r2SCAN+rVV10 run on MnZrSe4 (P2/m) finished: ħω_p = 0.32 eV, RMS Fermi velocity = 1.73 ×10⁵ m/s, product of resistivity and mean free path = 973 ×10⁻¹⁶ Ω m², ħω_p,min = 0.16 eV, largest intraband plasma frequency = 0.41 eV, product of resistivity and electron mean free path along the most favourable axis = 615 ×10⁻¹⁶ Ω m²